Simulation summary

## ZnCd₃TeSSe₂ (#6), superlattice period 1 + 1
PBEsol results
mean distance from Te to its 4 nearest neighbours: 2.710 Å

## Zn2TeS (Cm)
r2SCAN results
mean distance from Te to its 4 nearest neighbours: 2.599 Å